Simulation summary

crystal	space group	case	theory	remark	result
Al3Sc (scandium trialuminide)	Pm-3m	N atoms randomly occupying interstitial sites, 2.9 defects per 100 lattice sites	r2SCAN on PBEsol geometries	-	approximate Sc share of the projected DOS at the Fermi level 66 %; approximate Al share of the projected DOS at the Fermi level 31 %; approximate N share of the projected DOS at the Fermi level 2 %
wurtzite GaN with Mg on 25% of the cation sites and Nb on 12.5% of the cation sites	-	stress-free, one quasi-random Ga30Mg12Nb6N48 cell, uniform polarization reversal through the layered hexagonal structure	r2SCAN+rVV10	not checked against measurements	polarization switching barrier 206.4 meV per formula unit; energy of the switched state referenced to the as-built state, dopants staying on the same sites 1.4 meV per formula unit; half the switched polarization along c 125.1 μC/cm2
LaNiO3(001)/Pca2_1-HfO2(001)/LaNiO3(001) heterostructure in short circuit with NiO2 electrode termination at both interfaces	-	8 cation planes thick, cubic perovskite LaNiO3 strained to fit the film, abrupt single-domain model, polarization counted from cubic fluorite	r2SCAN+rVV10	not checked against measurements; the electrode is strained by up to 6.6%; an electrode reconstructed; a band edge is near the Fermi level in r2SCAN+rVV10, so carriers may spill into the film	polarization along the film normal for the mid-film structure at zero electric field, with respect to cubic fluorite 53.1 μC/cm2; dielectric displacement at the film centre 52.2 μC/cm2
gas-phase RuOBr2 fragmenting into RuOBr and atomic bromine	-	-	PBE0-D3(BJ)//ωB97X-D3(BJ)	not checked against measurements; a ground state's spin is unsure	bond dissociation energy at 0 K 2.97 eV
gas-phase reaction Zr(OMe)4 + H2S → Zr(OMe)3(SH) + MeOH	-	-	ωB97M-V//PBE0-D3(BJ)	not checked against measurements	enthalpy of reaction at 298 K 36.6 kJ mol⁻¹; reaction Gibbs energy, ΔrG, at T = 298 K and p = 1 bar 29 kJ mol⁻¹; reaction Gibbs energy, ΔrG, at T = 500 K and p = 1 bar 22 kJ mol⁻¹; reaction Gibbs energy, ΔrG, at T = 700 K and p = 1 bar 14 kJ mol⁻¹
thermal ALD of Ir on Ir(211) from IrF6, then H2O	-	doses: 10 Pa for 2 s then 100 Pa for 10 s, with 5 s purges	a mean-field microkinetic model on optB88-vdW//rev-vdW-DF2 (worse than guessing on published processes)	this model missed its lab check; every site acts as a step edge in the model; saturation is unsure, as dense layers rebuild the surface; etching; that may be false, as this functional puts deposition too far uphill	net Ir GPC at 400 °C -40000 atoms/nm²
Ga_S point defect in suspended monolayer GaS	-	-	dielectric-dependent range-separated hybrid r2SCAN	-	thermodynamically stable charge state with the Fermi level at mid-gap 0.00 e; upper limit of the stable charge-state range 1 e; stable charge state, min. -1 e
clean Ru(0001)	-	reaction [C4H7O]* + Hf(NEtMe)4 → NEtMe* + [C4H7O]Hf(NEtMe)3* (Hf(NEtMe)4 = tetrakis(ethylmethylamido)hafnium) at a full inhibitor layer of butanal (bound by butanal → C4H7O* + ½ H2; 3.8 per nm²), 1.57 nm² surface unit cell	rev-vdW-DF2//r2SCAN+rVV10	not checked against measurements; a product has no bond to the surface, and might desorb	energy change of reaction from isolated reactants to adsorbed products 0.14 eV
an isolated pair of neutral H and Br atoms	-	lowest electronic state found, the interaction energy over the bare nuclei's repulsion	scalar-relativistic r2SCAN	not checked against measurements	screening function at r = 0.25 Å 0.222; screening function at r = 0.3 Å 0.176; screening function at r = 0.35 Å 0.143; screening function at r = 0.4 Å 0.118; screening function at r = 0.45 Å 0.0991; screening function at r = 0.5 Å 0.0830
gas-phase silylation Ir(acac)(CO)2 + SiHCl3 → Ir(SiCl3)(CO)2 + Hacac	-	Hacac: acetylacetone (enol), acac: acetylacetonate	transition-state theory with Eckart tunneling on ωB97M-V//ωB97X-D3(BJ)	not checked against measurements	log10 k_HPL at 100 °C (k in cm³/molecule/s) -25.5; log10 k_HPL at 200 °C (k in cm³/molecule/s) -23.2; log10 k_HPL at 300 °C (k in cm³/molecule/s) -21.7; log10 k_HPL at 400 °C (k in cm³/molecule/s) -20.6
H2 adsorbed on CoAl(110) exposing both Al and Co atoms	-	-	rev-vdW-DF2	some starts fell apart, so it may be short-lived	intra-adsorbate H–H bond length 0.75 Å
gas-phase ligand exchange Ir(C2H4)2Cp + AlCl3 → Ir(C2H4)2Cl + AlCpCl2	-	-	r2SCAN-D4//ωB97X-D3(BJ)	not checked against measurements; a lower saddle may exist	enthalpy of the singlet transition state for step 1 of 2 relative to the separated reactants at 298 K 2.0 kJ mol⁻¹
the gas-phase reaction TeCl(NCO) → TeCl + NCO	-	-	a collision-limit estimate on ωB97M-V//PBE0-D3(BJ)	not checked against measurements; spin-orbit coupling is treated only roughly	log10 of an upper bound on the high-pressure rate constant in s⁻¹ at 200 °C -9.4; log10 of an upper bound on the high-pressure rate constant in s⁻¹ at 300 °C -4.8; log10 of an upper bound on the high-pressure rate constant in s⁻¹ at 400 °C -1.6
gaseous In(CF3)3	-	name: tris(trifluoromethyl)indium	ωB97M-V//ωB97X-D3(BJ)	-	In 5p character of the excess-electron orbital in the relaxed anion 47 %; In 5s character of the excess-electron orbital in the relaxed anion 26 %; C 2p character of the excess-electron orbital in the relaxed anion 7 %; F 2p character of the excess-electron orbital in the relaxed anion 6 %; C 2s character of the excess-electron orbital in the relaxed anion 5 %; fraction of the relaxed anion's excess-electron orbital outside the occupied free-atom shells 8 %
Ti(CH2)(CH3)Cp2 adsorbed on Si-terminated TiSi(210) (axes b < c < a)	-	-	rev-vdW-DF2	-	shortest adsorbate-to-substrate Ti–Si bond distance 2.88 Å; shortest adsorbate-to-substrate C–Si bond distance 1.89 Å; shortest adsorbate-to-substrate C–Ti bond distance 2.42 Å; shortest adsorbate-to-substrate H–Ti bond distance 2.04 Å; longest Ti-C bond length in the adsorbate 2.45 Å; largest C-C bond length inside the adsorbate 1.43 Å
a-In-Ga-O (cation ratio In:Ga = 1:5)	-	Ga atom (bonded to 4 O at 1.82 to 1.89 Å), quenched, defect-free, sample ID 1	LAK on r2SCAN geometries	such values missed their lab check; a learned potential made the glass	⁷¹Ga quadrupolar coupling constant C_Q -15.0 MHz
Pbcn-phase HfO2 with Al and Nb substituting 3.12% and 3.12% of the cations, respectively	-	relaxed lattice parameters and positions (zero stress), one Hf30AlNbO64 SQS, no configurational averaging	r2SCAN+rVV10	not checked against measurements	energy difference from the polar Pca2_1 phase, E − E(Pca2_1) 41.9 meV per formula unit
β-Si3N4(0001) (NH2: 6.0 nm⁻², NH: 6.0 nm⁻²)	-	gain peak (mostly the rock of CH3 bonded to N; the lower in wavenumber of 2 such) in the infrared difference spectrum (after less before, reacting groups only, field normal to the surface, 20 cm-1 line width) of the step N-H* + SiMe2(NMe2)2 → N-SiMe(NMe2)2* + CH4, 1.5 nm² supercell	r2SCAN+rVV10	not checked against measurements; the product may have lower forms	increase in infrared intensity per cell (equivalent single line of the same height) 6.6 km/mol
amorphous In-Ga-Zn-O (In:Ga:Zn = 2:3:1)	-	O atom (neighbours Ga at 1.81 Å (which has 3 O), Ga at 1.86 Å (4 O), In at 2.23 Å (6 O); 3.09 Å from the defect) at an O vacancy (charge +1; the missing O was bonded to 2 In and 2 Ga; nearest metals Ga at 1.9 Å, In at 2.0 Å, In at 2.6 Å, Ga at 2.7 Å and Zn at 3.0 Å)	HSE06 on r2SCAN geometries	a learned potential made the glass; this form is never the stable one in HSE06	spin-up minus spin-down s-electron count in the atomic PAW sphere 0.007 electrons; p spin population ρp inside the atom's PAW sphere 0.081 electrons
an isolated pair of neutral Os and Pt atoms	-	lowest electronic state found, relative to the separate atoms	scalar-relativistic PBE0	not checked against measurements	pair potential V(r) at r = 1 Å 310.0 eV
Ni grain-boundary diffusion in fcc Ag along the Σ5 (310)[001] symmetric tilt boundary	-	-	DFT-PBEsol	the same calculation in r2SCAN missed its lab check	relative stability of substitutional Ni (energy above the lowest-energy Ni state there) 0.25 eV; substitutional nickel–silver vacancy pair energy relative to the most stable nickel state there 0.82 eV; ΔE of the Ni interstitial or interstitialcy vs. the most stable Ni configuration there 0.00 eV
monoclinic P21/c HfO2 with 6.25% cation-site Sc doping and 1.56% of O sites vacant for charge compensation	-	relaxed lattice parameters and positions (zero stress), one Hf30Sc2O63 SQS, no configurational averaging	HSE06 on r2SCAN+rVV10 geometries	not checked against measurements	E_HOMO − E_HOMO(polar Pca2_1 phase), anion-aligned 0.03 eV; CBM position referenced to the CBM of the polar Pca21 phase, using anion alignment 0.18 eV
methylated amorphous SiO2 (a model of SiOCH), with 2.8 Si-CH3 and 1.4 OH per nm²	-	ethanol adsorbed, 1.45 nm² cell, gas at 10 Pa	transition-state theory on HSE06-D3(BJ)//r2SCAN+rVV10	not checked against measurements; one patch of a glass that a learned potential made; the slab may have a lower form	log10 of the equilibrium fractional coverage by the intact molecule at 250 °C, ignoring reactions -5.6
CH3C(CH3)NH on N-terminated ε-TaN(10-11)	-	-	r2SCAN+rVV10//rev-vdW-DF2	the same calculation in rev-vdW-DF2 missed its lab check	adsorption energy, with more negative values meaning stronger binding -3.31 eV; E_form (ref. CH4(g), NH3(g), H2(g)) 0.21 eV